Relaxed structures from a DFT study of Zn on Al's site in GaAl3P4 (P-43m)

They can include metastable forms and reference structures, such as a clean host or a free molecule. Learned potentials proposed many of the starting structures, and made any amorphous part.

A periodic cell (Al17Ga6P24Zn, net moment 1 μB), relaxed in DD-RSH-CAM with forces of up to 0.15 eV/Å left:
48
Lattice="-5.4726 -5.4726 5.4726 -5.4726 5.4726 5.4726 -5.4726 0 -10.9453" pbc="T T T"
Al -8.215 -0.018 -8.182
P -9.562 4.089 -6.852
P -6.875 1.351 -6.833
Al -8.219 -2.755 -5.469
Ga -10.939 0.009 -5.47
Ga -5.503 -0.015 -5.481
Al -8.202 2.716 -5.477
P -9.542 -4.119 -4.106
P -6.859 -1.386 -4.092
P -9.579 1.386 -4.097
P -4.104 1.358 -4.114
Zn -10.951 -2.793 -2.739
Al -5.486 -2.739 -2.733
Al -8.193 0.026 -2.747
Al -2.738 0 -2.736
Al -10.946 2.744 -2.738
P -4.104 -1.374 -1.377
P -9.55 -1.311 -1.37
P -12.317 1.388 -1.379
P -6.832 1.389 -1.37
P -9.572 4.105 -1.371
Al -8.223 -2.754 -0.02
Ga -16.391 -0.013 0.01
Ga -10.959 0.008 -0.007
Ga -5.469 0.002 0
Al -8.21 2.741 -0.002
P -12.299 -1.389 1.366
P -6.86 -1.367 1.36
P -1.376 -1.366 1.372
P -9.572 1.381 1.378
P -4.094 1.359 1.381
P -6.843 4.101 1.376
Al -10.923 -2.741 2.732
Al -5.499 -2.742 2.742
Al -13.677 -0.022 2.711
Al -8.21 0.005 2.737
Al -5.463 2.735 2.731
P -6.846 -4.113 4.118
P -9.561 -1.368 4.111
P -4.122 -1.388 4.106
P -12.326 1.358 4.09
P -6.848 1.385 4.094
Al -8.195 -2.746 5.497
Ga -10.951 0.001 5.471
Al -8.211 2.741 5.476
P -6.863 -1.31 6.848
P -9.593 1.391 6.843
Al -8.228 0.025 8.213

A periodic cell (Al17Ga6P24Zn, charge -1), relaxed in DD-RSH-CAM:
48
Lattice="-5.4726 -5.4726 5.4726 -5.4726 5.4726 5.4726 -5.4726 0 -10.9453" pbc="T T T"
Al -8.21 -0.003 -8.184
P -9.577 -1.383 -6.834
P -6.863 1.351 -6.833
Al -8.215 -2.765 -5.463
Ga -5.503 -0.002 -5.477
Al -8.205 2.71 -5.482
P -9.561 -4.12 -4.111
P -6.856 -1.38 -4.089
P -9.576 1.369 -4.096
Zn -10.949 -2.738 -2.738
Al -5.486 -2.737 -2.731
Al -8.218 -0.003 -2.715
Al -2.739 0.005 -2.735
Al -10.945 2.733 -2.738
P -6.857 -4.103 -1.371
P -9.556 -1.359 -1.356
P -4.103 -1.374 -1.372
P -12.314 1.371 -1.378
P -6.839 1.382 -1.37
P -9.575 4.103 -1.374
Al -8.217 -2.715 -0.002
Ga -16.388 -0.003 0.003
Ga -10.928 -0.008 -0.01
Ga -5.472 0.004 0.005
Al -8.214 2.742 -0.002
P -9.572 -4.106 1.367
P -12.315 -1.383 1.364
P -6.843 -1.37 1.384
P -1.373 -1.368 1.374
P -9.576 1.384 1.379
P -4.092 1.372 1.37
P -6.845 4.102 1.373
Al -10.944 -2.737 2.725
Al -5.476 -2.734 2.749
Al -13.686 -0.003 2.711
Al -8.21 0.011 2.737
Al -5.465 2.736 2.73
P -6.846 -4.107 4.105
P -9.578 -1.37 4.089
P -6.847 1.385 4.095
P -4.092 4.091 4.087
Al -8.203 -2.716 5.473
Ga -10.948 0.005 5.466
Ga -5.493 -0.007 5.482
Al -8.209 2.742 5.479
P -6.865 -1.36 6.827
P -9.583 1.38 6.846
Al -8.2 -0.004 8.188

A periodic cell (Al17Ga6P24Zn, net moment 1 μB), relaxed in DD-RSH-CAM:
48
Lattice="-5.4726 -5.4726 5.4726 -5.4726 5.4726 5.4726 -5.4726 0 -10.9453" pbc="T T T"
Al -8.217 -0.002 -8.188
P -6.864 1.34 -6.826
Al -8.182 -2.706 -5.491
Ga -5.496 -0.004 -5.465
Al -8.221 2.704 -5.467
P -9.485 -4.15 -4.148
P -6.839 -1.383 -4.076
P -9.592 1.365 -4.089
Zn -11.031 -2.681 -2.677
Al -8.198 0.013 -2.733
Al -2.749 0 -2.741
Al -10.945 2.738 -2.731
P -6.839 -4.101 -1.36
P -15.035 -1.369 -1.366
P -9.499 -1.39 -1.375
P -4.098 -1.376 -1.369
P -12.311 1.353 -1.377
P -6.831 1.381 -1.373
P -9.579 4.097 -1.357
Al -8.189 -2.737 0.025
Ga -10.925 -0.024 -0.022
Ga -5.467 0.006 0.005
Ga -0.038 0 0.006
Al -8.203 2.733 -0.002
P -12.318 -1.379 1.347
P -9.582 -4.1 1.366
P -6.825 -1.371 1.388
P -1.385 -1.378 1.381
P -9.563 1.365 1.368
P -4.093 1.376 1.382
P -6.851 4.104 1.374
Al -10.944 -2.732 2.731
Al -5.472 -2.75 2.749
Al -8.203 -0.003 2.736
Al -10.94 2.723 2.741
Al -5.477 2.743 2.734
Al -13.658 -0.024 2.772
P -6.864 -4.103 4.102
P -9.581 -1.368 4.088
P -4.116 -1.375 4.103
P -6.848 1.384 4.089
Al -8.227 -2.724 5.467
Ga -10.944 -0.008 5.473
Ga -5.493 0.003 5.471
Al -8.212 2.729 5.473
P -6.864 -1.367 6.804
P -9.582 1.371 6.844
Al -8.208 -0.002 8.189

A periodic cell (Al17Ga6P24Zn, charge +1), relaxed in DD-RSH-CAM with forces of up to 0.15 eV/Å left:
48
Lattice="-5.4726 -5.4726 5.4726 -5.4726 5.4726 5.4726 -5.4726 0 -10.9453" pbc="T T T"
Al -8.221 -0.025 -8.188
P -6.877 1.355 -6.839
Al -8.219 -2.752 -5.468
Ga -10.93 0.003 -5.464
Ga -5.49 -0.02 -5.487
Al -8.198 2.718 -5.476
Ga -10.931 5.45 -5.459
P -9.541 -4.114 -4.102
P -6.856 -1.377 -4.104
P -9.574 1.393 -4.1
Al -8.181 0.028 -2.754
Zn -10.956 -2.796 -2.745
Al -5.489 -2.74 -2.744
Al -2.738 -0.011 -2.734
Al -10.946 2.738 -2.739
P -15.034 -1.376 -1.37
P -4.11 -1.375 -1.384
P -9.542 -1.299 -1.377
P -12.319 1.395 -1.375
P -6.832 1.393 -1.365
P -9.571 4.103 -1.374
Al -8.222 -2.768 -0.029
Ga -10.967 -0.002 -0.013
Ga -5.466 -0.005 -0.001
Al -8.206 2.74 0.001
P -9.573 -4.105 1.363
P -12.3 -1.384 1.371
P -6.865 -1.362 1.355
P -1.379 -1.367 1.375
P -9.567 1.384 1.375
P -4.104 1.362 1.385
P -6.837 4.103 1.385
Al -10.922 -2.746 2.739
Al -5.498 -2.744 2.736
Al -13.673 -0.029 2.719
Al -8.21 -0.002 2.737
Al -5.461 2.734 2.742
P -6.846 -4.102 4.115
P -9.557 -1.364 4.114
P -4.123 -1.383 4.106
P -12.317 1.361 4.087
P -6.851 1.387 4.1
Al -8.2 -2.76 5.503
Ga -10.953 -0.008 5.471
Al -8.216 2.739 5.474
P -9.595 1.394 6.838
P -6.87 -1.3 6.854
Al -8.237 0.028 8.219

A periodic cell (Al17Ga6P24Zn, charge +1), relaxed in DD-RSH-CAM:
48
Lattice="-5.4726 -5.4726 5.4726 -5.4726 5.4726 5.4726 -5.4726 0 -10.9453" pbc="T T T"
P -6.846 -1.351 -9.561
P -9.57 -1.385 -6.842
P -6.919 1.383 -6.813
P -9.587 4.098 -6.829
Al -8.176 -2.737 -5.498
Ga -10.911 -0.01 -5.473
Ga -5.454 0.024 -5.485
Al -8.243 2.744 -5.447
P -9.507 -4.09 -4.129
P -6.83 -1.376 -4.121
P -9.591 1.366 -4.082
Al -8.167 0.019 -2.778
Zn -10.947 -2.816 -2.747
Al -2.737 -0.018 -2.734
Al -5.468 2.725 -2.746
Al -10.948 2.752 -2.738
P -4.096 -1.389 -1.371
P -12.301 1.366 -1.392
P -6.842 1.376 -1.372
P -9.576 4.117 -1.386
P -9.482 -1.311 -1.319
Al -8.18 -2.774 0.014
Ga -10.982 -0.007 0.004
Ga -5.479 -0.014 -0.008
Al -8.213 2.747 -0.016
P -9.559 -4.104 1.377
P -12.324 -1.381 1.379
P -6.847 -1.376 1.377
P -9.56 1.367 1.364
P -4.123 1.362 1.368
P -6.847 4.087 1.376
Al -5.484 -2.74 2.745
Al -13.667 0.009 2.743
Al -8.211 -0.011 2.736
Al -2.757 0.007 2.73
Al -10.943 2.735 2.733
Al -5.477 2.734 2.741
P -6.858 -4.102 4.099
P -9.577 -1.38 4.09
P -12.297 1.364 4.104
P -6.86 1.366 4.113
Ga -5.488 -5.451 5.48
Al -8.242 -2.773 5.457
Ga -10.941 -0.014 5.477
Al -8.207 2.743 5.494
P -6.941 -1.321 6.799
P -9.587 1.379 6.848
Al -8.251 0.023 8.242

A periodic cell (Al17Ga6P24Zn, charge +3), relaxed in DD-RSH-CAM with forces of up to 0.15 eV/Å left:
48
Lattice="-5.4726 -5.4726 5.4726 -5.4726 5.4726 5.4726 -5.4726 0 -10.9453" pbc="T T T"
P -6.967 1.276 -6.749
Al -8.16 -2.507 -5.542
Ga -5.392 0.046 -5.528
Al -8.309 2.683 -5.444
P -6.673 -1.336 -4.132
P -9.656 1.347 -4.078
P -8.873 -3.379 -3.399
Al -8.138 0.032 -2.892
Al -2.757 -0.003 -2.772
Al -10.958 2.737 -2.725
Al -5.484 2.726 -2.734
Zn -11.468 -2.611 -2.592
P -9.175 -1.917 -1.917
P -4.067 -1.349 -1.36
P -6.881 1.341 -1.412
P -12.415 1.41 -1.375
P -9.58 4.091 -1.389
Al -8.098 -2.876 0.034
Ga -5.488 -0.009 -0.033
Al -8.187 2.742 -0.041
Ga -11.258 0.3 0.29
P -6.878 -1.365 1.332
P -9.577 -4.075 1.362
P -12.389 -1.399 1.373
P -1.436 -1.395 1.434
P -9.516 1.363 1.354
P -4.143 1.356 1.356
P -6.861 4.093 1.358
Al -5.519 -2.745 2.708
Al -2.828 0.008 2.748
Al -5.52 2.704 2.698
Al -8.213 -0.046 2.751
Al -10.847 2.75 2.762
Al -13.577 -0.057 2.912
P -6.889 -4.077 4.087
P -9.567 -1.43 4.074
P -4.205 -1.355 4.092
P -12.128 1.32 4.147
P -6.892 1.386 4.079
P -4.106 4.068 4.084
Ga -5.81 5.161 5.189
Al -8.26 -2.755 5.49
Ga -10.852 -0.102 5.507
Ga -5.55 0.032 5.458
Al -8.246 2.709 5.477
P -6.962 -1.291 6.775
P -9.616 1.385 6.854
Al -8.289 0.023 8.184

A periodic cell (Al17Ga6P24Zn, charge +2, net moment 1 μB), relaxed in DD-RSH-CAM with forces of up to 0.13 eV/Å left:
48
Lattice="-5.4726 -5.4726 5.4726 -5.4726 5.4726 5.4726 -5.4726 0 -10.9453" pbc="T T T"
P -6.902 -1.397 -9.501
P -6.959 1.29 -6.758
Al -8.17 -2.538 -5.473
Ga -5.392 0.06 -5.517
Al -8.303 2.676 -5.436
P -6.667 -1.325 -4.153
P -9.641 1.334 -4.062
P -9.117 -3.446 -3.449
Al -8.122 -0.009 -2.876
Al -2.757 0.001 -2.776
Al -10.943 2.733 -2.709
Al -5.488 2.725 -2.744
Zn -11.426 -2.61 -2.607
P -9.214 -1.899 -1.901
P -4.071 -1.364 -1.375
P -6.871 1.339 -1.407
P -12.41 1.412 -1.366
P -9.568 4.104 -1.387
Al -8.09 -2.853 -0.011
Ga -5.478 -0.01 -0.033
Al -8.187 2.742 -0.047
Ga -11.232 0.255 0.253
P -6.864 -1.363 1.331
P -9.514 1.354 1.344
P -9.555 -4.056 1.354
P -12.399 -1.394 1.376
P -4.138 1.354 1.362
P -6.856 4.089 1.362
Al -5.509 -2.735 2.709
Al -8.21 -0.046 2.744
Al -10.877 2.737 2.741
Al -5.505 2.713 2.708
Al -2.823 0.007 2.766
Al -13.595 0.001 2.891
P -6.89 -4.069 4.088
P -9.575 -1.424 4.073
P -4.182 -1.373 4.103
P -6.878 1.381 4.074
P -4.102 4.082 4.1
P -12.129 1.309 4.154
Ga -5.798 5.188 5.217
Al -8.265 -2.744 5.49
Ga -10.855 -0.086 5.515
Ga -5.533 0.025 5.458
Al -8.235 2.71 5.47
P -6.96 -1.289 6.771
P -9.603 1.392 6.856
Al -8.275 0.027 8.187
